## Ge2Sc2Te5 (P-3m1), (0001) biaxial strain, ε_∥ = +2.4%, ε_⊥ = 0
rVV10 results
lowest optical phonon at the zone centre (negative if imaginary): -57.76 cm⁻¹

## Al2TaTi (Amm2)
PET-MAD-S 1.6 (machine-learned potential) results
lowest optical phonon at the zone centre (negative if imaginary): 60.68 cm⁻¹

## CuAu-ordered Ga2PAs
PBEsol results
lowest optical phonon at the zone centre (negative if imaginary): 85.36 cm⁻¹

## Hf3Sr2BaO9 (P-3m1)
PBEsol results
lowest optical phonon at the zone centre (negative if imaginary): -125.8 cm⁻¹

## AgNa3S2 (Ibam), biaxially strained by -0.5% in the (001) plane
PBEsol results
lowest optical phonon at the zone centre (negative if imaginary): 21.30 cm⁻¹
mean electronic relative permittivity: 4.183
long-wavelength refractive index (mean over directions): 2.045

## cuprite-type Ag2O
LDA results
lowest optical phonon at the zone centre (negative if imaginary): 32.09 cm⁻¹

## LaSc3B (Pm-3m)
WC results
lowest optical phonon at the zone centre (negative if imaginary): 58.70 cm⁻¹

## RuPt (P4/mmm)
PET-OMAD-S (machine-learned potential) results
lowest optical phonon at the zone centre (negative if imaginary): 163.5 cm⁻¹

## Mg3Zn2CdS3Se3 (P31m)
PBEsol results
lowest optical phonon at the zone centre (negative if imaginary): 60.93 cm⁻¹
mean electronic relative permittivity: 5.585
long-wavelength refractive index (mean over directions): 2.363

## AlTi6N7 (C2/m)
GFN1-xTB (tight binding) results
lowest optical phonon at the zone centre (negative if imaginary): 168.6 cm⁻¹

## InBN2 (P-6m2)
rVV10 results
lowest optical phonon at the zone centre (negative if imaginary): -277.0 cm⁻¹

## PdVGe (P4/nmm)
PET-MAD-S 1.6 (machine-learned potential) results
lowest optical phonon at the zone centre (negative if imaginary): 88.32 cm⁻¹